Relaxed structures from a DFT study of Ru(Me-amd)2(CO)2 adsorbed on Ru(0001) precovered with 4.4 C2H5 per nm²

They can include metastable forms and reference structures, such as a clean host or a free molecule. Learned potentials proposed many of the starting structures, and made any amorphous part.

A slab (C14H35Ru100), relaxed in rev-vdW-DF2 with the first 50 atoms held:
149
Lattice="13.5531 0 0 -6.7765 11.7373 0 0 0 25" pbc="T T F"
Ru 0 1.565 6
Ru 2.711 1.565 6
Ru 5.421 1.565 6
Ru 8.132 1.565 6
Ru 10.842 1.565 6
Ru -1.355 3.912 6
Ru 1.355 3.912 6
Ru 4.066 3.912 6
Ru 6.777 3.912 6
Ru 9.487 3.912 6
Ru -2.711 6.26 6
Ru 0 6.26 6
Ru 2.711 6.26 6
Ru 5.421 6.26 6
Ru 8.132 6.26 6
Ru -4.066 8.607 6
Ru -1.355 8.607 6
Ru 1.355 8.607 6
Ru 4.066 8.607 6
Ru 6.776 8.607 6
Ru -5.421 10.955 6
Ru -2.711 10.955 6
Ru 0 10.955 6
Ru 2.711 10.955 6
Ru 5.421 10.955 6
Ru 1.355 0.782 8.138
Ru 4.066 0.782 8.138
Ru 6.777 0.782 8.138
Ru 9.487 0.782 8.138
Ru 12.198 0.782 8.138
Ru 0 3.13 8.138
Ru 2.711 3.13 8.138
Ru 5.421 3.13 8.138
Ru 8.132 3.13 8.138
Ru 10.843 3.13 8.138
Ru -1.355 5.477 8.138
Ru 1.355 5.477 8.138
Ru 4.066 5.477 8.138
Ru 6.777 5.477 8.138
Ru 9.487 5.477 8.138
Ru -2.711 7.825 8.138
Ru 0 7.825 8.138
Ru 2.711 7.825 8.138
Ru 5.421 7.825 8.138
Ru 8.132 7.825 8.138
Ru -4.066 10.172 8.138
Ru -1.355 10.172 8.138
Ru 1.355 10.172 8.138
Ru 4.066 10.172 8.138
Ru 6.777 10.172 8.138
Ru 2.704 6.257 10.245
Ru -0.005 1.565 10.26
Ru 2.701 1.563 10.27
Ru 5.429 1.555 10.289
Ru 8.131 1.579 10.271
Ru 10.842 1.557 10.28
Ru -1.344 3.932 10.269
Ru 1.365 3.916 10.271
Ru 4.058 3.911 10.269
Ru 6.786 3.904 10.259
Ru 9.474 3.912 10.278
Ru -2.7 6.257 10.285
Ru 0.003 6.256 10.265
Ru 5.412 6.257 10.267
Ru 8.139 6.264 10.281
Ru -4.068 8.601 10.284
Ru -1.351 8.62 10.268
Ru 1.365 8.616 10.278
Ru 4.058 8.609 10.277
Ru 6.795 8.597 10.27
Ru -2.698 10.947 10.273
Ru 0.007 10.947 10.265
Ru 2.706 10.945 10.268
Ru -5.425 10.965 10.276
Ru 5.407 10.962 10.268
Ru 6.77 0.733 12.337
Ru 4.083 0.777 12.322
Ru 12.214 0.797 12.32
Ru 0.053 3.106 12.332
Ru 2.685 3.129 12.322
Ru 5.403 3.132 12.334
Ru 10.904 3.156 12.335
Ru 1.409 5.471 12.324
Ru 6.769 5.458 12.326
Ru 9.464 5.479 12.322
Ru 0.039 7.799 12.342
Ru 2.721 7.804 12.327
Ru 5.403 7.808 12.3
Ru 1.394 10.137 12.33
Ru -4.107 10.199 12.327
Ru 6.717 10.175 12.327
Ru 1.412 0.756 12.402
Ru 9.468 0.786 12.35
Ru 8.165 3.049 12.401
Ru -1.348 5.407 12.392
Ru 4.11 5.432 12.389
Ru -2.678 7.831 12.353
Ru 8.131 7.795 12.409
Ru -1.344 10.105 12.4
Ru 4.102 10.152 12.41
C 5.293 4.75 14.086
H 5.438 3.61 14.23
H 6.372 5.133 14.235
C -1.753 9.037 14.244
H 6.402 9.993 14.23
H 9.4 1.188 14.261
C 8.576 2.003 14.266
H 11.029 3.514 14.263
C -1.801 4.415 14.271
H -2.58 8.223 14.254
C 5.256 10.147 14.26
H -4.344 10.52 14.283
C -4.634 11.633 14.264
H 0.034 7.678 14.423
H 6.788 0.665 14.481
H 4.19 0.767 14.485
H 0.019 3.191 14.611
C 7.904 7.675 14.562
H 12.095 0.573 14.704
H -2.408 5.158 14.816
H 8.648 5.622 14.842
H 6.826 7.515 14.758
H 4.954 9.212 14.767
H -5.577 11.607 14.838
H 9.084 2.778 14.867
H -2.248 9.813 14.855
C 3.218 0.659 15.036
C -0.559 8.45 14.995
H 8.137 8.68 14.958
C 7.404 1.413 15.051
C -0.603 3.971 15.113
C 5.028 11.348 15.182
H 2.882 1.681 15.27
H 0.07 4.815 15.321
C 8.721 6.625 15.311
H -3.763 6.888 15.343
H 0.159 9.232 15.279
H 6.709 2.196 15.385
H 3.537 4.763 15.383
C 4.55 5.19 15.363
H 4.448 6.284 15.393
H 3.967 11.435 15.454
H 7.75 0.849 15.938
H -0.872 7.898 15.902
H 3.493 0.149 15.979
H -0.921 3.523 16.074
H 5.62 11.267 16.114
H 5.089 4.865 16.271
H 8.381 6.511 16.359

A slab (C14H35Ru100), relaxed in rev-vdW-DF2 with the first 50 atoms held:
149
Lattice="13.5531 0 0 -6.7765 11.7373 0 0 0 25" pbc="T T F"
Ru 0 1.565 6
Ru 2.711 1.565 6
Ru 5.421 1.565 6
Ru 8.132 1.565 6
Ru 10.842 1.565 6
Ru -1.355 3.912 6
Ru 1.355 3.912 6
Ru 4.066 3.912 6
Ru 6.777 3.912 6
Ru 9.487 3.912 6
Ru -2.711 6.26 6
Ru 0 6.26 6
Ru 2.711 6.26 6
Ru 5.421 6.26 6
Ru 8.132 6.26 6
Ru -4.066 8.607 6
Ru -1.355 8.607 6
Ru 1.355 8.607 6
Ru 4.066 8.607 6
Ru 6.776 8.607 6
Ru -5.421 10.955 6
Ru -2.711 10.955 6
Ru 0 10.955 6
Ru 2.711 10.955 6
Ru 5.421 10.955 6
Ru 1.355 0.782 8.138
Ru 4.066 0.782 8.138
Ru 6.777 0.782 8.138
Ru 9.487 0.782 8.138
Ru 12.198 0.782 8.138
Ru 0 3.13 8.138
Ru 2.711 3.13 8.138
Ru 5.421 3.13 8.138
Ru 8.132 3.13 8.138
Ru 10.843 3.13 8.138
Ru -1.355 5.477 8.138
Ru 1.355 5.477 8.138
Ru 4.066 5.477 8.138
Ru 6.777 5.477 8.138
Ru 9.487 5.477 8.138
Ru -2.711 7.825 8.138
Ru 0 7.825 8.138
Ru 2.711 7.825 8.138
Ru 5.421 7.825 8.138
Ru 8.132 7.825 8.138
Ru -4.066 10.172 8.138
Ru -1.355 10.172 8.138
Ru 1.355 10.172 8.138
Ru 4.066 10.172 8.138
Ru 6.777 10.172 8.138
Ru 4.061 3.908 10.244
Ru 8.132 6.254 10.24
Ru 4.067 8.62 10.245
Ru -0.016 1.555 10.27
Ru 2.718 1.577 10.285
Ru 5.415 1.572 10.271
Ru 8.124 1.581 10.286
Ru 10.854 1.558 10.272
Ru -1.357 3.916 10.291
Ru 1.366 3.924 10.28
Ru 6.784 3.916 10.26
Ru 9.472 3.912 10.29
Ru -2.699 6.249 10.255
Ru -0.003 6.248 10.261
Ru 2.698 6.257 10.286
Ru 5.439 6.266 10.279
Ru -4.061 8.601 10.28
Ru -1.356 8.607 10.253
Ru 1.352 8.61 10.278
Ru 6.779 8.592 10.28
Ru 0 10.943 10.276
Ru 2.713 10.948 10.272
Ru -5.418 10.964 10.273
Ru -2.71 10.951 10.276
Ru 5.412 10.965 10.273
Ru 9.506 0.734 12.325
Ru 12.168 0.746 12.333
Ru 1.346 0.816 12.344
Ru 4.082 0.762 12.349
Ru 6.782 0.755 12.335
Ru 0.007 3.15 12.344
Ru 5.434 3.151 12.337
Ru 4.058 5.449 12.329
Ru 1.315 5.524 12.339
Ru 9.476 5.52 12.337
Ru -2.671 7.822 12.344
Ru 0.018 7.841 12.321
Ru -4.08 10.145 12.343
Ru 1.347 10.151 12.327
Ru 6.782 10.178 12.335
Ru 2.629 3.111 12.376
Ru 8.212 3.105 12.407
Ru 10.814 3.115 12.352
Ru 6.723 5.438 12.385
Ru -1.382 5.511 12.394
Ru 2.689 7.835 12.357
Ru 5.405 7.838 12.35
Ru 8.115 7.891 12.37
Ru 4.06 10.144 12.405
Ru -1.336 10.233 12.38
C 1.475 2.44 14.092
C 5.518 4.718 14.054
C -2.541 6.225 14.084
C 4.062 8.748 14.079
C 8.134 9.272 14.078
C -1.34 11.585 14.089
H 4.525 0.55 14.25
H 6.315 0.586 14.239
H 0.401 2.845 14.249
H 5.334 3.562 14.179
H 4.428 5.122 14.189
H 9.937 5.824 14.241
H -2.704 7.372 14.218
H 3.18 8.011 14.239
H 4.978 8.036 14.218
H -4.51 9.991 14.217
H 7.256 10.018 14.222
H 1.31 1.303 14.254
C 9.35 2.909 14.259
H 10.489 3.141 14.261
H 9.486 0.707 14.558
H 8.976 3.789 14.813
C 9.194 1.641 15.099
H 8.148 1.505 15.411
H 3.248 2.478 15.376
C 2.232 2.899 15.355
H 2.317 3.995 15.371
H -1.642 4.747 15.423
H 7.205 4.709 15.448
C 6.173 5.085 15.397
C -1.787 5.836 15.371
H -0.793 6.307 15.382
H 8.94 7.733 15.42
C 8.123 8.468 15.39
C 4.063 9.582 15.376
H -2.175 10.027 15.379
H -0.401 10.086 15.365
H 3.133 10.164 15.45
H 4.904 10.29 15.386
C -1.31 10.705 15.355
H 6.205 6.175 15.515
H 7.178 7.918 15.484
H 9.836 1.664 15.999
H 5.608 4.665 16.249
H 1.707 2.58 16.274
H -2.337 6.156 16.275
H 4.136 8.934 16.269
H 8.223 9.13 16.269
H -1.326 11.322 16.272

A slab (C14H35Ru100), relaxed in rev-vdW-DF2 with the first 50 atoms held:
149
Lattice="13.5531 0 0 -6.7765 11.7373 0 0 0 25" pbc="T T F"
Ru 0 1.565 6
Ru 2.711 1.565 6
Ru 5.421 1.565 6
Ru 8.132 1.565 6
Ru 10.842 1.565 6
Ru -1.355 3.912 6
Ru 1.355 3.912 6
Ru 4.066 3.912 6
Ru 6.777 3.912 6
Ru 9.487 3.912 6
Ru -2.711 6.26 6
Ru 0 6.26 6
Ru 2.711 6.26 6
Ru 5.421 6.26 6
Ru 8.132 6.26 6
Ru -4.066 8.607 6
Ru -1.355 8.607 6
Ru 1.355 8.607 6
Ru 4.066 8.607 6
Ru 6.776 8.607 6
Ru -5.421 10.955 6
Ru -2.711 10.955 6
Ru 0 10.955 6
Ru 2.711 10.955 6
Ru 5.421 10.955 6
Ru 1.355 0.782 8.138
Ru 4.066 0.782 8.138
Ru 6.777 0.782 8.138
Ru 9.487 0.782 8.138
Ru 12.198 0.782 8.138
Ru 0 3.13 8.138
Ru 2.711 3.13 8.138
Ru 5.421 3.13 8.138
Ru 8.132 3.13 8.138
Ru 10.843 3.13 8.138
Ru -1.355 5.477 8.138
Ru 1.355 5.477 8.138
Ru 4.066 5.477 8.138
Ru 6.777 5.477 8.138
Ru 9.487 5.477 8.138
Ru -2.711 7.825 8.138
Ru 0 7.825 8.138
Ru 2.711 7.825 8.138
Ru 5.421 7.825 8.138
Ru 8.132 7.825 8.138
Ru -4.066 10.172 8.138
Ru -1.355 10.172 8.138
Ru 1.355 10.172 8.138
Ru 4.066 10.172 8.138
Ru 6.777 10.172 8.138
Ru 4.059 8.62 10.242
Ru 0.01 1.562 10.272
Ru 2.706 1.565 10.267
Ru 5.423 1.558 10.28
Ru 8.134 1.573 10.27
Ru 10.833 1.561 10.277
Ru -1.353 3.913 10.271
Ru 1.351 3.908 10.274
Ru 4.063 3.928 10.255
Ru 6.785 3.91 10.286
Ru 9.481 3.909 10.273
Ru -2.701 6.256 10.27
Ru -0.013 6.251 10.274
Ru 2.709 6.259 10.287
Ru 5.412 6.258 10.276
Ru 8.136 6.276 10.264
Ru -4.064 8.612 10.257
Ru -1.356 8.612 10.265
Ru 1.35 8.608 10.278
Ru 6.784 8.607 10.284
Ru 5.413 10.949 10.265
Ru -5.42 10.972 10.27
Ru -2.707 10.961 10.264
Ru -0.011 10.956 10.282
Ru 2.712 10.952 10.283
Ru 4.072 0.76 12.313
Ru 6.77 0.785 12.336
Ru 9.525 0.768 12.33
Ru 12.151 0.786 12.312
Ru -0.006 3.082 12.324
Ru 5.403 3.137 12.341
Ru 10.861 3.105 12.321
Ru 1.339 5.493 12.334
Ru 6.816 5.506 12.342
Ru 9.515 5.471 12.327
Ru -2.703 7.829 12.304
Ru -0.008 7.816 12.307
Ru 5.389 7.841 12.322
Ru -4.045 10.141 12.325
Ru 1.343 10.183 12.325
Ru 6.818 10.193 12.348
Ru 1.327 0.744 12.411
Ru 2.705 3.116 12.356
Ru 8.142 3.087 12.399
Ru 4.06 5.411 12.371
Ru -1.325 5.454 12.399
Ru 2.708 7.832 12.351
Ru 8.127 7.766 12.386
Ru -1.338 10.153 12.414
Ru 4.059 10.154 12.402
C 4.079 4.092 14.096
C 4.047 8.767 14.067
H 4.957 3.344 14.233
H 3.135 8.048 14.211
H 4.934 8.021 14.192
H 6.887 10.525 14.243
C -5.912 11.414 14.245
H 3.169 3.389 14.252
H 6.956 5.88 14.266
C 7.734 6.738 14.25
H 9.572 5.464 14.41
H 6.848 1.042 14.539
C 8.1 2.866 14.549
C -1.063 5.508 14.539
H 1.149 5.591 14.485
H -4.089 10.158 14.481
C -1.159 10.026 14.563
H 1.041 10.165 14.61
H 0.281 0.414 14.824
H 8.586 0.763 14.892
H 9.091 3.164 14.93
H 7.368 3.604 14.918
H 0.467 3.993 14.941
H -1.284 6.544 14.851
H 7.205 7.498 14.853
H 0.402 8.525 14.906
H -1.938 9.332 14.923
H -1.423 11.03 14.935
C 7.755 1.473 15.047
H -1.843 4.861 14.974
C 0.307 5.08 15.037
C 8.97 6.225 14.983
C -4.697 10.926 15.03
C 0.202 9.597 15.089
H -3.89 7.046 15.217
H 2.764 0.016 15.267
C 4.121 4.935 15.386
H 5.041 5.537 15.424
H 3.267 5.625 15.429
C 4.069 9.554 15.392
H 3.2 10.221 15.462
H 4.972 10.178 15.454
H 8.715 5.69 15.917
H -4.985 10.419 15.972
H 7.494 1.452 16.126
H 0.486 5.359 16.095
H 0.316 9.776 16.178
H 4.093 4.296 16.287
H 4.057 8.874 16.264

A slab (C14H35Ru100), relaxed in rev-vdW-DF2 with the first 50 atoms held:
149
Lattice="13.5531 0 0 -6.7765 11.7373 0 0 0 25" pbc="T T F"
Ru 0 1.565 6
Ru 2.711 1.565 6
Ru 5.421 1.565 6
Ru 8.132 1.565 6
Ru 10.842 1.565 6
Ru -1.355 3.912 6
Ru 1.355 3.912 6
Ru 4.066 3.912 6
Ru 6.777 3.912 6
Ru 9.487 3.912 6
Ru -2.711 6.26 6
Ru 0 6.26 6
Ru 2.711 6.26 6
Ru 5.421 6.26 6
Ru 8.132 6.26 6
Ru -4.066 8.607 6
Ru -1.355 8.607 6
Ru 1.355 8.607 6
Ru 4.066 8.607 6
Ru 6.776 8.607 6
Ru -5.421 10.955 6
Ru -2.711 10.955 6
Ru 0 10.955 6
Ru 2.711 10.955 6
Ru 5.421 10.955 6
Ru 1.355 0.782 8.138
Ru 4.066 0.782 8.138
Ru 6.777 0.782 8.138
Ru 9.487 0.782 8.138
Ru 12.198 0.782 8.138
Ru 0 3.13 8.138
Ru 2.711 3.13 8.138
Ru 5.421 3.13 8.138
Ru 8.132 3.13 8.138
Ru 10.843 3.13 8.138
Ru -1.355 5.477 8.138
Ru 1.355 5.477 8.138
Ru 4.066 5.477 8.138
Ru 6.777 5.477 8.138
Ru 9.487 5.477 8.138
Ru -2.711 7.825 8.138
Ru 0 7.825 8.138
Ru 2.711 7.825 8.138
Ru 5.421 7.825 8.138
Ru 8.132 7.825 8.138
Ru -4.066 10.172 8.138
Ru -1.355 10.172 8.138
Ru 1.355 10.172 8.138
Ru 4.066 10.172 8.138
Ru 6.777 10.172 8.138
Ru 4.068 8.621 10.243
Ru 2.712 10.948 10.248
Ru -0.016 1.558 10.264
Ru 2.719 1.577 10.282
Ru 5.418 1.579 10.275
Ru 8.135 1.56 10.281
Ru 10.844 1.551 10.277
Ru -1.357 3.924 10.288
Ru 1.369 3.929 10.277
Ru 4.066 3.922 10.258
Ru 6.778 3.905 10.281
Ru 9.486 3.922 10.282
Ru -2.702 6.248 10.255
Ru -0.002 6.255 10.261
Ru 2.7 6.26 10.263
Ru 5.415 6.267 10.281
Ru 8.137 6.255 10.267
Ru -4.059 8.599 10.282
Ru -1.355 8.608 10.257
Ru 1.349 8.613 10.279
Ru 6.779 8.597 10.276
Ru 0.006 10.947 10.282
Ru -5.417 10.962 10.268
Ru -2.708 10.954 10.276
Ru 5.408 10.963 10.27
Ru 12.176 0.732 12.328
Ru 1.339 0.813 12.338
Ru 4.083 0.765 12.349
Ru 6.774 0.751 12.345
Ru 8.144 3.111 12.347
Ru 10.843 3.1 12.339
Ru 0.004 3.151 12.335
Ru 1.332 5.524 12.333
Ru 6.794 5.505 12.323
Ru -2.664 7.822 12.347
Ru 5.399 7.839 12.342
Ru 0.026 7.852 12.324
Ru -4.073 10.152 12.34
Ru 1.356 10.165 12.33
Ru 6.784 10.179 12.335
Ru 9.503 0.839 12.389
Ru 2.62 3.11 12.382
Ru 5.388 3.175 12.361
Ru 4.099 5.413 12.38
Ru -1.358 5.511 12.398
Ru 9.504 5.512 12.36
Ru 2.697 7.829 12.354
Ru 8.122 7.903 12.368
Ru -1.337 10.235 12.378
Ru 4.057 10.164 12.4
C 4.045 8.735 14.049
C 9.481 2.214 14.091
C 1.434 2.415 14.076
C -2.55 6.207 14.068
C 8.134 9.265 14.083
C -1.339 11.596 14.09
H 6.317 0.597 14.249
H 1.266 1.266 14.21
H 0.345 2.808 14.21
H 8.581 2.939 14.235
H 10.378 2.932 14.24
C 4.943 4.548 14.22
H 9.919 5.793 14.223
H -2.718 7.354 14.214
H 3.167 7.98 14.207
H 4.971 8.029 14.187
H -4.514 9.983 14.225
H 7.254 10.007 14.227
H 4.527 0.558 14.254
H 5.181 3.411 14.272
H 6.973 5.534 14.419
H 4.004 4.567 14.794
C 6.046 5.265 14.999
C -1.31 10.707 15.35
H 8.627 0.677 15.392
H 10.401 0.77 15.435
C 9.482 1.369 15.378
C 2.098 2.821 15.403
H -1.685 4.713 15.408
C -1.821 5.803 15.365
H 5.669 6.212 15.412
H -0.824 6.267 15.398
H 8.97 7.748 15.428
C 8.121 8.446 15.387
C 4.034 9.528 15.371
H -2.18 10.035 15.372
H -0.407 10.079 15.354
H 4.878 10.231 15.411
H 3.13 2.446 15.46
H 2.12 3.917 15.494
H 7.199 7.854 15.458
H 3.104 10.108 15.452
H 6.43 4.644 15.83
H 4.097 8.853 16.244
H 9.426 2.009 16.277
H 1.54 2.421 16.268
H -2.385 6.12 16.262
H 8.176 9.102 16.275
H -1.319 11.318 16.271

A slab (C24H53N4O2Ru101), relaxed in rev-vdW-DF2 with the first 50 atoms held:
184
Lattice="13.5531 0 0 -6.7765 11.7373 0 0 0 30" pbc="T T F"
Ru 0 1.565 6
Ru 2.711 1.565 6
Ru 5.421 1.565 6
Ru 8.132 1.565 6
Ru 10.842 1.565 6
Ru -1.355 3.912 6
Ru 1.355 3.912 6
Ru 4.066 3.912 6
Ru 6.777 3.912 6
Ru 9.487 3.912 6
Ru -2.711 6.26 6
Ru 0 6.26 6
Ru 2.711 6.26 6
Ru 5.421 6.26 6
Ru 8.132 6.26 6
Ru -4.066 8.607 6
Ru -1.355 8.607 6
Ru 1.355 8.607 6
Ru 4.066 8.607 6
Ru 6.776 8.607 6
Ru -5.421 10.955 6
Ru -2.711 10.955 6
Ru 0 10.955 6
Ru 2.711 10.955 6
Ru 5.421 10.955 6
Ru 1.355 0.782 8.138
Ru 4.066 0.782 8.138
Ru 6.777 0.782 8.138
Ru 9.487 0.782 8.138
Ru 12.198 0.782 8.138
Ru 0 3.13 8.138
Ru 2.711 3.13 8.138
Ru 5.421 3.13 8.138
Ru 8.132 3.13 8.138
Ru 10.843 3.13 8.138
Ru -1.355 5.477 8.138
Ru 1.355 5.477 8.138
Ru 4.066 5.477 8.138
Ru 6.777 5.477 8.138
Ru 9.487 5.477 8.138
Ru -2.711 7.825 8.138
Ru 0 7.825 8.138
Ru 2.711 7.825 8.138
Ru 5.421 7.825 8.138
Ru 8.132 7.825 8.138
Ru -4.066 10.172 8.138
Ru -1.355 10.172 8.138
Ru 1.355 10.172 8.138
Ru 4.066 10.172 8.138
Ru 6.777 10.172 8.138
Ru 2.706 6.252 10.242
Ru 0.01 1.558 10.265
Ru 2.691 1.574 10.262
Ru 5.442 1.552 10.264
Ru 8.128 1.561 10.274
Ru 10.832 1.572 10.28
Ru -1.377 3.909 10.27
Ru 1.352 3.912 10.253
Ru 4.044 3.916 10.268
Ru 6.782 3.907 10.272
Ru 9.48 3.928 10.277
Ru -2.735 6.245 10.291
Ru 0.019 6.252 10.25
Ru 5.431 6.276 10.28
Ru 8.13 6.252 10.265
Ru -4.062 8.6 10.259
Ru -1.339 8.62 10.277
Ru 1.362 8.595 10.271
Ru 4.083 8.584 10.296
Ru 6.773 8.591 10.271
Ru -5.419 10.964 10.283
Ru -2.689 10.959 10.286
Ru -0.005 10.97 10.256
Ru 2.713 10.966 10.254
Ru 5.418 10.954 10.274
Ru 4.052 0.813 12.324
Ru 9.486 0.807 12.317
Ru 12.174 0.769 12.299
Ru -0.022 3.122 12.319
Ru 5.407 3.131 12.296
Ru 8.16 3.114 12.321
Ru -1.336 5.489 12.312
Ru 3.981 5.477 12.35
Ru -2.696 7.844 12.321
Ru 0.023 7.79 12.338
Ru -4.033 10.183 12.311
Ru 1.348 10.163 12.3
Ru 4.044 10.179 12.344
Ru 6.774 10.217 12.32
Ru 1.351 0.765 12.403
Ru 6.803 0.778 12.418
Ru 2.764 3.102 12.363
Ru 10.894 3.088 12.385
Ru 6.768 5.439 12.39
Ru 1.306 5.502 12.366
Ru 9.438 5.501 12.435
Ru 8.175 7.807 12.389
Ru 2.704 7.91 12.37
Ru -1.401 10.14 12.378
Ru 5.425 7.814 12.534
C 6.983 8.617 13.833
C 5.342 6.122 13.894
C 3.917 2.524 14.078
H 5.006 2.935 14.149
C 0.14 6.109 14.09
C 2.653 9.265 14.053
C -2.49 9.396 14.105
H 1.771 10.02 14.143
H 4.093 1.384 14.19
H -0.433 2.994 14.232
H -0.964 5.781 14.198
H -2.715 8.257 14.193
H 3.563 9.977 14.214
C -1.584 2.942 14.263
H 0.039 7.244 14.266
H -3.522 9.831 14.298
O 6.955 9.751 14.401
C 1.087 0.736 14.55
O 4.318 5.649 14.472
C 6.879 1.033 14.575
H 7.974 3.706 14.576
N 8.886 5.598 14.606
H 0.089 0.307 14.701
H 6.862 2.125 14.711
H -1.807 3.916 14.724
H 11.678 0.813 14.815
H 1.009 1.805 14.793
Ru 7.032 6.832 14.786
H 8.997 0.561 14.934
H 5.907 0.678 14.953
H 9.716 3.664 14.963
C 8.786 4.218 15.128
C 11.624 1.825 15.256
C 0.823 5.545 15.35
H 1.9 5.758 15.349
H -0.661 9.235 15.291
H 3.09 0.3 15.4
C 8.009 0.456 15.421
C 3.365 2.951 15.448
H 0.706 4.454 15.379
H 1.561 8.014 15.444
C 2.54 8.505 15.382
C -1.659 9.692 15.364
H -4.843 10.694 15.415
C 2.029 0.042 15.524
H 3.319 7.735 15.47
H -1.516 10.772 15.494
H 10.588 1.942 15.607
H 2.304 2.706 15.556
H 3.486 4.032 15.563
C 9.501 6.396 15.6
H 1.084 11.123 15.627
H 5.056 9.659 15.79
H -2.339 5.125 15.889
N 8.724 7.373 15.93
H 6.106 3.665 15.984
H 12.29 1.836 16.14
H 8.526 4.202 16.198
H -2.029 6.854 16.167
N 5.828 7.758 16.229
H 2.619 9.194 16.243
H 3.909 2.446 16.266
C -2.77 6.047 16.29
H 0.386 5.962 16.279
H -2.148 9.315 16.28
H 8.078 0.967 16.402
N 6.396 5.669 16.512
H 1.757 0.292 16.57
C 5.481 9.102 16.633
H -4.834 9.293 16.759
C 6.135 4.296 16.884
C 5.714 6.69 17.018
H 6.36 9.675 16.977
C -4.625 8.256 17.051
H 5.165 4.178 17.389
H -2.938 5.909 17.371
H 4.737 9.079 17.444
H 6.92 3.885 17.546
H -3.606 8.195 17.459
H 8.214 7.981 17.847
H 3.836 6.78 18.071
C 4.911 6.665 18.288
H 5.058 5.725 18.83
H 5.204 7.49 18.953
